First-principles data

According to HSEsol+SOC, tetragonal Pt3In (space group #139) has a computed bandgap energy of 0.00 eV. Experimentally, Pt3In (Cu3Au type, Pm-3m) has a band gap of 0 eV (a metal, no gap).

At the PET-OMat-S (machine-learned potential) level, HfPdNi2Ge2 (space group P4mm) shows a lowest Γ-point phonon frequency excluding acoustic modes (imaginary reported as negative) of 69.99 cm^-1.

At the BLYP level, Sc3CoPd2 (space group P4/mmm) shows a near-Fermi-level density of states (DOS, window half-width ≈ 0.2 eV) of 0.596 states/eV per atom, a degree of spin polarisation around E_F of 7.37 % and a highest spin moment of any atom of 0.776 μ_B.

According to hybrid DFT (HSE06), cubic Ba4Pt (space group #221) has a computed bandgap energy of 0.00 eV.

According to sX-LDA, trigonal SbSe (space group #164) has a mean atomic volume of 26.1 Å3/atom.

According to r2SCAN+rVV10+SOC, Ni5AuSn6 (space group R-3) (at 8 GPa) has a computed bandgap energy of 0.00 eV.

At the PET-OMat-S (machine-learned potential) level, Ca2ZrFeO6 (space group Fm-3m) shows a lowest Γ-point phonon frequency excluding acoustic modes (imaginary reported as negative) of -212.8 cm^-1.

At the rVV10 level, trigonal Ir4SO3Cl4 (space group #156) shows a single-crystal elastic constant C33 of 40.20 GPa, a single-crystal elastic constant C44 of 15.78 GPa, a maximum zone-centre phonon frequency ω_max of the modelled cell of 465.8 cm^-1 and a Poisson's ratio (Voigt–Reuss–Hill average) of 0.299.

At the PET-OMAD-S (machine-learned potential) level, tetragonal Zn4In3HgAl4 (space group #107) shows a G_Hill of 20.05 GPa, a Hill Young's modulus E_H of 54.03 GPa, a maximum zone-centre phonon frequency ω_max of the modelled cell of 303.2 cm^-1, an enthalpy of mixing ΔH_mix from the P4/nmm end members ZnInAl and ZnHgAl of 2.783 meV/atom, a Poisson's ratio (Voigt–Reuss–Hill average) of 0.347 and a v_L (polycrystal) of 3.569 km s⁻¹.

At the hybrid DFT (HSE06) level, tetragonal B2PAs (space group #122) (-4.5% strain applied along the [110] axis) shows a computed bandgap energy of 1.41 eV.

According to RS-DDH, trigonal KSrRhF6 (space group #149) (+1.5% (11-20) biaxial strain, out-of-plane dimension fixed) has a computed minimum direct band gap of 7.394 eV.

According to DFT-PBEsol, La2Ag2O5 (space group C2/m) (at 8 GPa) has a lowest Γ-point phonon frequency excluding acoustic modes (imaginary reported as negative) of 68.15 cm^-1.